Task: estimate the DFT (r2SCAN) result for a Si dangling bond (backed by three N) near the interface of SiO2 on Si3N4 (model 2) (5.4 Å into the amorphous Si3N4 from interface 1) (remark: one site in one model; a metastable level in HSE06; the same calculation in HSE06 missed its lab check).
Answer: (+1/0) charge transition level above the a-Si3N4 VBM 1.04 eV